[r2SCAN with HSE06 band edges] calcium difluoride [#225], Zn interstitial (Zn_i) (remark: a lower state may be missing; such peaks were too low in GaN): peak photon energy emitted if hole capture by the 0 charge state is radiative = 4.09 eV
[LC-ωPBE-D3(BJ)/SMD//B3LYP-D4] the aqueous cleavage of the In-O bond of In(OH)2(H2O)-OSn(OH)3 (a cluster model of an oxide of In, Ga, Zn or Sn, such as IGZO or ITO) by oxalic acid, 3 further explicit waters, etchant at 1 mol/L, a path on which the metal first binds the new group (remark: this method missed its lab check; includes the metal's uptake of water; the metal may hold too few waters; forms with a further bridge, which can be much lower, were left out): relative Gibbs energy of the pre-reactive complex (25 °C, separated reactants as zero) = -10.0 kJ/mol, ΔG‡(TS1) vs. separated reactants (In–O formation, 25 °C) = 33.5 kJ/mol, ΔG(INT1) at 25 °C relative to separated reactants (scissile bond intact, incoming non-water ligand coordinated to the metal) = -57.8 kJ/mol, ΔG of the second intermediate vs. separated reactants (bond intact, new ligand other than H2O on the metal, 25 °C) = -73.5 kJ/mol, TS3 free energy vs. free reactants (In-O bond rupture, 25 °C) = -23.1 kJ/mol, ΔG_PC relative to isolated reactants (T = 25 °C) = -31.9 kJ/mol
[LAK on r2SCAN geometries] SiC (polytype 4H, P63mc) with 3.8×10²⁰ cm⁻³ of P impurities at 0.781% occupancy of the Si sublattice, periodic supercell, dopant charge state q = 0, k site next to 4 C, undoped r2SCAN cell parameters, site point group 3m, SOC not included (remark: the same calculation in HSE06 missed its lab check; another form is close in energy, and other methods may prefer it): rigid-band electron optical effective mass of the undoped host at equal carrier density = 0.422 mₑ, unscreened plasma energy of the undoped host in the rigid-band approximation at the same electron concentration = 1.11 eV
[LAK on r2SCAN geometries] amorphous InGaZnO4 cooled from the melt at 3 K/ps, Zn atom (neighbours O at 2.01, 2.02, 2.36 and 2.50 Å; H at 1.53 Å; nearest metal Ga at 2.80 Å; 1.53 Å from the defect) at an O vacancy holding two H (charge 0; as two H on metals; the missing O was bonded to 2 In and 1 Ga; nearest metals Ga at 1.9 Å, In at 2.0 Å, In at 2.5 Å, Zn at 3.1 Å and Ga at 3.4 Å) (remark: such values missed their lab check; a learned potential made the glass): ⁶⁷Zn NMR quadrupolar coupling parameter C_Q = -40.8 MHz, quadrupolar asymmetry = 0.51
[RPBE on r2SCAN geometries] elemental tantalum [#229], Ag in solid solution (remark: the same calculation in r2SCAN missed its lab check): equilibrium interstitial diffusion activation energy Q, measured from its lowest-energy site = 4.56 eV
[rev-vdW-DF2] cyclo[CH2CH2CH2CH2CH2CH] on Ru/Si-terminated RuSi(110) in the CsCl structure type: shortest C-Si distance (adsorbate C, surface Si) = 1.98 Å, r_max(C–C), adsorbate-internal bonds = 1.53 Å
[PBE0-D3(BJ)//ωB97X-D3(BJ)] the gas-phase dissociative ionization e⁻ + SrCl → Sr⁺ + Cl + 2 e⁻ (remark: not checked against measurements): thermodynamic threshold (T = 0 K) = 9.97 eV
[r2SCAN+rVV10 on rescaled rev-vdW-DF2 geometries] C in place of one Zr atom 1.1 Å below the Si-terminated ZrSi2(021) surface, axes c < a < b, C relaxes off the site (remark: the same calculation in rev-vdW-DF2 missed its lab check on pure metals; metastable, as a structure with a displaced host atom lies lower): substitution energy of C for Zr (C referenced to gas-phase CH4 minus 2 H2, Zr to solid Zr) = 6.23 eV, segregation energy E_seg with respect to the same type of site at a depth of 4.6 Å (negative if this site is favoured) = -0.63 eV
[r2SCAN+rVV10] amorphous SiO2 surface model (OH coverage = 4.1 nm⁻²), band of the twist of CH2 bonded to two C (one mode per cell) at the reacting site after the step O-H* + Si(nPr)(OMe)3 → O-Si(nPr)(OMe)2* + MeOH, 1.5 nm² surface cell (remark: such values missed their lab check in r2SCAN+rVV10; one small patch, and a learned potential made the glass; the product may have lower forms): wave number (harmonic) = 1338 cm-1, harmonic wavenumber ν̃ of the deuterated analogue (D instead of H) = 980 cm-1
[r2SCAN] amorphous In2O3, O atom (bonded to 4 In; 2.69 Å from the defect) at an O vacancy holding two H (charge 0; as two H on metals; the missing O was bonded to 4 In; nearest metals In at 1.8 Å, In at 2.4 Å, In at 2.5 Å, In at 3.1 Å and In at 3.7 Å) (remark: such values missed their lab check; a learned potential made the glass): ¹⁷O QCC (C_Q) = -1.49 MHz, quadrupolar asymmetry = 0.58
[optB88-vdW//rev-vdW-DF2] the reaction CH2C* → CHC* + H* on Al/Ir-terminated IrAl(110) (remark: not checked against measurements): reaction energy with each species adsorbed separately = 0.04 eV
[r2SCAN] GeSi3 [#115], Sr atom occupying a Ge lattice site (Sr_Ge), ordered alloy (remark: may be far off, from a poor partition): strontium Bader net charge at a total defect charge of 0 = 1.35 e, strontium Bader net charge at a total defect charge of -1 = 1.36 e, strontium Bader net charge at a total defect charge of -2 = 1.36 e
[r2SCAN on HSE06 geometries] monoclinic hafnium(IV) oxide, oxygen divacancy (V_O–V_O), charge -1, spin 1/2, on the O site with 4 Hf at a mean 2.20 Å and the O site with 4 Hf at a mean 2.20 Å, about Ci symmetry, nucleus: O with 3 Hf at 2.05 to 2.10 Å, 2.05 Å from the atom with the most spin, mean of 2 alike: quadrupolar coupling constant χ of oxygen-17 = -0.71 MHz, Voronoi spin population of the atom = 0.017 electrons
[r2SCAN ΔSCF on r2SCAN+rVV10 geometries] bare RuAl(110), Cl atom (bonded to Si, and to Ru of the surface; one of 2 alike) of intact adsorbed SiH2Cl2, coverage 1.00 per nm² (remark: its lab check passed, but had no case like this; at best metastable, as a reacted form is lower): Fermi-referenced Cl 2p3/2 XPS binding energy calibrated to a single measured peak = 200.63 eV
[r2SCAN+rVV10] polar orthorhombic ZrO2 (space group Pca2_1) with 3.12% of the cations replaced by Sr and 3.12% by W, 0 GPa, Zr30SrWO64 quasirandom supercell, single configuration: direction-averaged clamped-strain static permittivity = 26.4, static relative permittivity ε_r along the long axis a at constant strain = 22.2, κ along b (static, fixed strain) = 28.3, ε_c at fixed strain (static, polar axis) = 28.6
[ωB97X-D3(BJ)] gas-phase proton-transfer reaction ZrCl4 + N2H4 → Zr(NH2NH)Cl3 + HCl: entropy of activation at 298 K with respect to the free reactants (singlet channel, 1 bar standard state) = -142.8 J/(mol K), change in zero-point energy on going from the free reactants to the singlet transition state = -8.3 kJ/mol